{"formula": "rhombohedral Sr2IrRh3", "sg": "R-3m", "xc": "PBEsol+DMFT", "long-time d-shell moment in the paramagnet (maximum over sites) [μB]": 0.130, "largest instantaneous d-shell moment m_inst [μB]": 1.168, "m*/m_band": 1.175}